First-principles data

| formula | system | theory | remark | result |
|---|---|---|---|---|
| gas-phase dissociative ionization e⁻ + Mo(MeCp)(CO) → Mo(CO)⁺ + MeCp + 2 e⁻ | - | B2GP-PLYP-D3(BJ)//ωB97X-D3(BJ) | not checked against measurements; a ground state's spin is unsure; spin-contaminated | thermochemical threshold at 0 K 10.77 eV |
| sinoite (disilicon dinitride oxide) | C_N defect, charge -1, atom: O with 2 Si at 1.60 to 1.65 Å, 2.8 Å from the defect | PBEsol ΔSCF on r²SCAN geometries | such values missed their lab check | O 1s core-level shift relative to the perfect crystal -0.96 eV |
| InGaZnO4 in a low-density amorphous state at 4.75 g/cm³ | Ga atom (bonded to 4 O; 3.99 Å from the defect) at an O vacancy holding two H (charge +2; as one H on metal and a hydroxyl; the missing O was bonded to 1 Ga and 2 Zn; nearest metals Ga at 1.8 Å, Zn at 2.5 Å, Zn at 2.8 Å, In at 3.1 Å and Ga at 3.7 Å) | r2SCAN meta-GGA | not checked against measurements; a learned potential made the glass; without the cell's charged background, about 0.2 eV higher per unit of positive charge; with the core hole its sign may differ | initial-state Ga 1s core-level binding energy shift relative to the Ga average in the defect-free film 0.08 eV; Ga 1s binding energy shift in the initial-state approximation, relative to the same atom without the defect 0.04 eV |
| dimer-reconstructed clean (100) surface of silicon, p(2×2) with buckled dimers | etch step CHF3(g) → CHF2 (on 1 Si) + F (on 1 Si) (CHF3 breaking its C-F bond), surface area of 1.18 nm² per cell | r²SCAN+rVV10 | - | zero-point correction to the activation barrier from the adsorbed state -0.04 eV; ΔZPE of the transition state relative to the separated reactants -0.03 eV; ZPE contribution to the adsorption energy of the unreacted adsorbed state 0.01 eV; change in zero-point energy from the separated reactants to the product -0.02 eV |
| the reaction cyclo[CH2CH2CH2CH2CH]* → cyclo[CH2CH2CH2CHCH]* + H* on Sc/Si-terminated ScSi(010) (axes c < a < b) | - | rev-vdW-DF2 | the program warned about an electronic state | C-H separation at the saddle point for the dissociating bond 1.72 Å; transition-state imaginary-mode wavenumber with immobile slab atoms, sign dropped 502 cm⁻¹; net adsorbate charge at the transition state from Bader analysis -0.72 e; ZPVE correction to the forward barrier height -0.16 eV |
| gaseous NO2⁺ | singlet, cation of: nitrogen dioxide | ωB97X-D3(BJ) | - | ZPE 0.331 eV |
| the reaction CH3O* → CH3* + O* on Mo(110) | - | rev-vdW-DF2 | not checked against measurements | reaction energy relative to isolated adsorbed species, without coadsorbate interactions -1.51 eV |
| (Sc, F)-codoped Pbcn Hf0.5Zr0.5O2 with 6.25% of the cations replaced by Sc and 3.12% of the anions by F | relaxed lattice parameters and positions (zero stress), one Hf15Zr15Sc2O62F2 SQS, no configurational averaging | GGA-PBEsol | not checked against measurements | total energy relative to the ferroelectric orthorhombic phase (Pca21) 90.4 meV per formula unit |
| c-boron nitride | P_N defect | HSE06 hybrid DFT | - | minimum P–B interatomic distance in charge state +1 1.77 Å; phosphorus displacement from the lattice site in the +1 charge state 0.03 Å; minimum P–B interatomic distance in charge state 0 1.77 Å; phosphorus displacement from the lattice site in the 0 charge state 0.00 Å |
| Cl⁻ + RuCl(CO) dissociation channel of isolated RuCl2(CO)⁻ | - | ωB97M-V//ωB97X-D3(BJ) | not checked against measurements; a ground state's spin is unsure | energy change on dissociation at 0 K 2.97 eV |
| the reaction SiHOCH(CH2N(CH3)2)(CH3)* → SiOCH(CH2N(CH3)2)(CH3)* + H* on Ni(111) | - | rev-vdW-DF2 | - | Si-H separation at the saddle point for the dissociating bond 1.94 Å; transition-state imaginary-mode wavenumber with immobile slab atoms, sign dropped 259 cm⁻¹; net adsorbate charge at the transition state from Bader analysis 0.54 e; ZPVE correction to the forward barrier height -0.05 eV |
| cubic gallium(III) phosphide | N_P defect, charge 0, atom: P with 4 Ga at 2.36 Å, 5.4 Å from the defect | HSE06 ΔSCF on r²SCAN geometries | such values missed their lab check, which had only other elements | P 2p core-level shift relative to the perfect crystal -0.05 eV |
| CH3N(C)CHCH2(a) → CH3N(C)CHCH(a) + H(a) on CoAl(110)-Al/Co | - | r²SCAN+rVV10//rev-vdW-DF2 | not checked against measurements; the energy of spin polarization is rev-vdW-DF2's; the program warned about an electronic state; the slab's lower magnetic state isn't used | reaction energy relative to isolated adsorbed species, without coadsorbate interactions -1.06 eV |
| Pca2_1 HfO2:(Al,Ti) with 6.25% Al and 3.12% Ti on the cation sublattice and 1.56% charge-compensating V_O on the O sublattice | zero stress, single Hf29Al2TiO63 SQS cell, homogeneous polarization switching with polar and spacer layers interchanged | HSE06 on r²SCAN+rVV10 geometries | not checked against measurements; may be too low, as this method's own top may lie elsewhere | energy barrier to polarisation reversal, ΔEb 29.8 meV per formula unit |
| amorphous In-Ga mixed oxide with a molar In-to-Ga ratio of 3:1 | In atom (neighbours O at 2.03, 2.09, 2.13 and 2.24 Å; nearest metal In at 2.90 Å; 2.02 Å from the defect) at an O vacancy holding one H (charge 0; as H on metal; the missing O was bonded to 2 In and 1 Ga; nearest metals In at 2.0 Å, In at 2.1 Å, In at 3.4 Å, In at 3.5 Å and In at 3.7 Å) | r2SCAN meta-GGA | not checked against measurements; a learned potential made the glass; this method's Ga and In couplings were 30 to 70% too small in two measured radicals; the isotropic part lacks core polarization; this form is never the stable one in HSE06 | ¹¹⁵In isotropic hyperfine coupling constant 1443 MHz; weakest principal hyperfine coupling to the indium-115 nucleus 1376 MHz; ¹¹⁵In hyperfine coupling tensor principal component (intermediate in magnitude) 1384 MHz; ¹¹⁵In A-tensor principal value (largest by absolute value) 1569 MHz |
| bare wurtzite ZnO(10-10) | ordered monolayer of the phosphonic acid C8H19O3P (R-PO(OH)2 → RPO3H* + H*, R = octyl, H* on a surface anion), areal density 2.39 nm⁻², 2-molecule supercell | optB88-vdW on rev-vdW-DF2 geometries | not checked against measurements; protons moved, so the layer isn't quite the equation's product | reaction energy per molecule relative to the uncoated surface and gas-phase molecules (negative = favorable) -4.10 eV |
| bare Ru(0001) | reaction Mo(C6H6)2 → C12H11Mo* + H* (by C-H scission), 1.01 nm² cell | rev-vdW-DF2//r²SCAN+rVV10 | r2SCAN+rVV10 missed its lab check on barriers; crowded by its periodic images; the adsorbed molecule has a nearly broken bond | surface reaction barrier starting from the adsorbed state 1.13 eV |
| amorphous SiO2 with a surface Si-CH3 density of 4.1 nm⁻² | etch step (*O)2Si(CH3)2 + HF(g) + H2O(g) → (*O)2SiF(CH3) + CH4(g) + H2O(g) (HF replacing CH3, with H2O as the proton's relay), Si site with initial bond lengths Si-O 1.64, 1.65 Å and Si-C 1.84, 1.85 Å, breaking the 1.85 Å bond, 1.45 nm² cell | r²SCAN+rVV10 | may include the release of crowding strain; one patch of a glass that a learned potential made; one site of one small amorphous model | interatomic distance between the newly bonded Si and F atoms in the product 1.59 Å |
| the gas-phase dissociative electron attachment e⁻ + W(OMe)3 → W(OMe)2 + OCH3⁻ | - | ωB97M-V//ωB97X-D3(BJ) | not checked against measurements; a ground state's spin is unsure | thermochemical threshold at 0 K 2.01 eV |
| bare RuAl(110) surface | surface Ru atom (bonded to 6 Al and 4 Ru, and to Cl and W of the adsorbate; 0.2 Å above the adsorbate-free surface's top heavy atom; one of 2 alike) beside intact adsorbed WOCl4, at a coverage of 1.00/nm² | RPBE ΔSCF on r²SCAN+rVV10 geometries | its lab check passed, but had no case like this; its calibration, in a metal, may not carry over; at best metastable, as a reacted form is lower | BE(Ru 3d5/2) relative to the Fermi edge with single-line experimental calibration 278.96 eV |
| the reaction AlHBr2* → AlHBr* + Br* on Al-terminated γ-TiAl(110) | - | optB88-vdW//rev-vdW-DF2 | the same calculation in rev-vdW-DF2 missed its lab check | Ea from the adsorbed reactant 0.32 eV; TS energy vs. gas-phase reactant -1.76 eV |
| W_In near the a-Al2O3/a-In3GaZn2O8 interface | 6.5 Å deep in a-In3GaZn2O8, measured from interface 1 | TASK | one site in one model; the glass itself may hold the carrier; the same calculation in HSE06 missed its lab check | E(+3/+2) − EV, with EV of amorphous In3GaZn2O8 1.77 eV |
| bare W(110) versus amorphous SiO2 with 4.1 OH per nm² | initial uptake of WCl5 after the inhibitor bis(dimethylamino)dimethylsilane (100 Pa; a full layer wherever it stays), precursor at 10 Pa | transition-state theory on optB88-vdW//r²SCAN+rVV10 (no better than guessing on published processes) | r2SCAN+rVV10 missed its lab check on sticking probabilities; first steps on ideal surfaces, not a film's selectivity; one patch of a glass that a learned potential made; the slab has a lower form; this approach missed its lab check on selectivity; uptake on W(110) is rough | log10 of the uptake rate ratio of W(110) to SiO2 at 250 °C 4.2 |
| a-In–Ga–Zn–O with cation ratio In:Ga:Zn = 1:3:6 | Zn atom (bonded to 4 O; 3.68 Å from the defect) at an O vacancy holding one H (charge -1; as H on metal; the missing O was bonded to 1 Ga and 3 Zn; nearest metals Ga at 1.8 Å, Zn at 1.9 Å, Zn at 2.2 Å, Zn at 2.6 Å and Zn at 3.3 Å) | r2SCAN meta-GGA | such values missed their lab check; a learned potential made the glass; metals trap two of the electrons, and in HSE06 such forms are almost never as stable as charge +1; the sign means little, as η is near 1 | electric quadrupole interaction constant C_Q(⁶⁷Zn) -18.3 MHz; electric field gradient asymmetry parameter 0.92 |
| the reaction Al(acac)Cl* → AlCl* + acac* on Al/Ni-terminated NiAl(110) | acac: acetylacetonate | harmonic transition-state theory on RPBE//rev-vdW-DF2 | - | log10(kf/s⁻¹) at 200 °C -6.0; log10(kf/s⁻¹) at 300 °C -2.7; log10(kf/s⁻¹) at 400 °C -0.3; log10 kb (s⁻¹ per site, unit coverages) at 300 °C 5.2 |
| polar orthorhombic (Pca21) HfO2 with N on 6.25% of the anion sites and compensating vacancies on 3.12% of the O sites | at zero stress, Hf32O58N4 supercell without domain walls, tensor axes: 1 long axis, 3 along P (P = 0 in fluorite) | r²SCAN+rVV10 | - | e33^clamped-ion 0.54 C/m2; e33^int -0.95 C/m2; clamped-ion C33 468 GPa |
| gas-phase reaction [PbI2]2 → 2 PbI2 | - | ωB97M-V//PBE0-D3(BJ) | not checked against measurements | heat of dissociation at 298 K 115.3 kJ/mol; ΔGr at 298 K and 1 bar 61 kJ/mol; ΔGr at 500 K and 1 bar 19 kJ/mol; ΔGr at 700 K and 1 bar -23 kJ/mol |
| aqueous cleavage of the Si-N bond of Si(OH)3-NHSiH3 (a cluster model of silicon nitride) by acetic acid | explicit solvation by 3 further H2O, 1 mol dm⁻³ etchant, by an associative mechanism | LC-ωPBE-D3(BJ)/SMD//B3LYP-D4 | this method missed its lab check; ωB97M-V's Si-N barriers are far below those from measured etch rates | Gibbs free energy barrier at 25 °C (largest rise from the reactants or any preceding minimum) 51.5 kJ/mol; lg(k/s⁻¹) per bond from Eyring theory at 25 °C and c(etchant) = 1 mol/L 3.8 |
| single Rh atom on freestanding pristine monolayer 1H-NbS2 | - | r²SCAN+rVV10 on rev-vdW-DF2 geometries | not checked against measurements; noisy, as this method makes the sheet falsely magnetic | out-of-plane migration barrier through the layer from the landing site 2.37 eV; through-sheet diffusion barrier from the deepest site 3.04 eV |
| the reaction Ir(CH2CHCHCH2)* → Ir* + CH2CHCHCH2* on Ir(211) | - | r²SCAN+rVV10//rev-vdW-DF2 | the same calculation in rev-vdW-DF2 missed its lab check; the barrier may be too low, as DFT didn't follow the whole path; the saddle is mainly another motion than the bond's breaking | Ea from the adsorbed reactant 0.95 eV |
| amorphous HfO2 with 6.7 OH groups/nm² | B atom (bonded to 3 F, and to O of the surface) of intact adsorbed BF3, at a coverage of 0.84/nm² | HSE06 ΔSCF on r²SCAN+rVV10 geometries | not checked against measurements; one small patch, and a learned potential made the glass; a bond of the surface opens | B 1s BE shift from B with 3 bonded F neighbors in BF3 vapor -4.31 eV |
| pristine (100)-oriented Si0.5Ge0.5 surface with p(2×2)-ordered asymmetric dimers | one impact of a neutral 25 eV Ar atom, normally incident, aimed 0.68 Å from Ge at depth 4.4 Å and 1.25 Å from Si at depth 5.8 Å, substrate temperature 0 K, depths relative to the highest substrate atom, negative above it | r²SCAN molecular dynamics | one trajectory, not a mean | distance from the projectile to the nearest atom at 1.2 fs 3.80 Å; distance from the projectile to the nearest atom at 7.1 fs 3.30 Å; distance from the projectile to the nearest atom at 13 fs 2.86 Å; distance from the projectile to the nearest atom at 19 fs 2.52 Å; distance from the projectile to the nearest atom at 25.1 fs 2.35 Å; distance from the projectile to the nearest atom at 31.5 fs 2.41 Å |